Simulation summary

[r2SCAN] TaV5C4 (C2/m): formation enthalpy = -0.53 eV per atom